First-principles data

At the BEEF-vdW level, a film, in (11-20) orientation, of La<sub>2</sub>Zr<sub>3</sub>Zn<sub>2</sub> (about 8 Å thick, orientation given in the ordered crystal's axes, with lutetium in place of the outermost lanthanum) shows a work function φ of 3.7 eV. According to DFT (r2SCAN), V<sub>Ni</sub><sup>×</sup> (site 2 of 2) in NbNi<sub>2</sub> in P6<sub>3</sub>/mmc, hexagonal (Ni-rich environment, 36 atoms per supercell) has a defect formation energy of 2.1 eV. At the vdW-DF2 level, YCuZn(10-10) in P-62m, hexagonal (18.3 Å thick layer) (remark: doubtful: it includes the strain energy of another functional's geometry) shows a surface energy per unit area of 1.2 J/m². At the DFT (LDA) level, a film, in (110) orientation, of Ti<sub>3</sub>V (ca. 11 Å thick, outermost titanium exchanged for tantalum) shows a work function φ of 4.0 eV. According to DFT (LDA), K<sub>4</sub>Pd<sub>2</sub>H<sub>6</sub>BrCl in Imm2, orthorhombic (remark: doubtful: it includes the strain energy of another functional's geometry) has an enthalpy of mixing ΔH<sub>mix</sub> from the Amm2 end members K<sub>2</sub>PdH<sub>3</sub>Cl and K<sub>2</sub>PdH<sub>3</sub>Br of 0.676 meV/atom. At the r²SCAN+rVV10 level, Nb<sub>Hf</sub><sup>×</sup> (site 2 of 2) in Hf<sub>5</sub>NbN<sub>6</sub> in R32, rhombohedral (48-atom supercell) shows an average DOS within approximately ±0.4 eV of the Fermi level of 0.285 states/eV per atom. At the DFT (r2SCAN) level, V substituting for Mn (site 1 of 2) in MgCuMn3O8 in C2/m (1 in 6) shows a maximum site-projected spin moment of 3.720 Bohr magnetons. At the optB88-vdW level, Si<sub>i</sub><sup>×</sup> in Sr<sub>2</sub>Zn<sub>3</sub>Ga<sub>4</sub>Si in P-4m2, tetragonal (relative to the pure elements, supercell of 30 atoms) (remark: doubtful: it includes the strain energy of another functional's geometry) shows a defect formation energy of 2.8 eV. At the DFT-PBEsol level, Sc<sub>2</sub>In<sub>2</sub>S(11-20) in R-3m, rhombohedral (5.2 Å thick layer) shows an average DOS within approximately ±0.2 eV of the Fermi level of 0.985 states/eV per atom. According to DFT-PBEsol, a film, in (11-20) orientation, of Mg<sub>4</sub>Pt<sub>2</sub>GaGe (thickness t ≈ 11 Å (ordered-cell indices)) has a work function φ of 4.3 eV. According to MS-B86bl, I<sub>Te</sub> (site 1 of 3) in Hg<sub>6</sub>SSe<sub>2</sub>Te<sub>3</sub> in P1, triclinic (site fraction 1/9) has a theoretical energy separation between the highest filled and lowest empty states of 0.000 eV. At the DFT (LDA) level, Mo<sub>2</sub>C(11-20) in R-3m, rhombohedral (8.9 Å thick layer) shows an average DOS within approximately ±0.2 eV of the Fermi level of 0.848 states/eV per atom. At the PET-MAD-S 1.6 (machine-learned potential) level, Nb<sub>6</sub>Cu<sub>7</sub>(10-11) in R-3m, rhombohedral (8.4 Å thick layer) shows a surface energy per unit area of 2.4 J/m². According to HISS, the (11-20) surface of SrVZnF6 in P312 (5.4 Å film) (remark: doubtful: it includes the strain energy of another functional's geometry) has a surface energy per unit area of 0.6 J/m². According to hybrid DFT (HSE06), Ti<sub>2</sub>V<sub>4</sub>W<sub>3</sub>(0001) in P-3m1, trigonal (8.0 Å thick layer) has a theoretical E<sub>g</sub> of 0.0 eV. At the DFT (r2SCAN) level, V<sub>Y</sub><sup>×</sup> in Y<sub>2</sub>Pt<sub>4</sub>Al<sub>3</sub>Ge in P-4m2, tetragonal (relative to the pure elements, supercell of 30 atoms) shows a defect formation energy of 4.2 eV. According to MACE-MPA-0 (machine-learned potential), Fe<sub>2</sub>CuCo<sub>2</sub>Pt<sub>4</sub> in C2/m, monoclinic has a heat of formation of -0.1 eV per atom. At the DFT (r2SCAN) level, the (110) surface of Co4PdNi in Amm2 (6.4 Å film) shows an average DOS within approximately ±0.2 eV of the Fermi level of 0.903 states/eV per atom, a spin polarization around the Fermi energy of -71.63 % and a maximum site-projected spin moment of 2.091 Bohr magnetons. According to MS1, Al<sub>Si</sub> in Sn<sub>3</sub>Ge<sub>8</sub>Si in P3m1, trigonal (site fraction 1/4) (remark: doubtful: it includes the strain energy of another functional's geometry) has a ΔE<sub>sub</sub> of -0.5 eV. At the BLYP level, Lu<sub>Ca</sub> in Ba<sub>2</sub>CaAl<sub>2</sub>P<sub>4</sub> in P-1, triclinic (site fraction 1/4) shows a theoretical largest spacing between adjacent energy levels near the Fermi level of 0.400 eV and a theoretical energy separation between the highest filled and lowest empty states of 0.000 eV. According to DFT (r2SCAN), MgMn<sub>4</sub>ZnSe<sub>6</sub> in Amm2, orthorhombic has an average nearest-neighbor distance around Zn (CN = 5) of 2.619 Å. According to Stillinger-Weber (force field), CdHg<sub>2</sub>STe<sub>2</sub> in Imm2, orthorhombic has a G<sub>VRH</sub> of 18.49 GPa, a VRH Young's modulus of 49.10 GPa, a ν (Hill average) of 0.328, a polycrystalline longitudinal elastic wave velocity v<sub>l</sub> of 3.154 km/s, a transverse acoustic velocity v<sub>T</sub> in polycrystalline form of 1.597 km/s and a Debye temperature from elastic wave velocities of 170.5 K. At the hybrid DFT (HSE06) level, Vac<sub>V</sub><sup>×</sup> (site 2 of 3) in V<sub>6</sub>WMo in P4/mmm, tetragonal (32-atom supercell) shows an average DOS within approximately ±0.4 eV of the Fermi level of 1.013 states/eV per atom. At the PET-OMAD-S (machine-learned potential) level, HfB<sub>12</sub> in Fm-3m, cubic shows a mean atomic volume of 8 Å³/atom.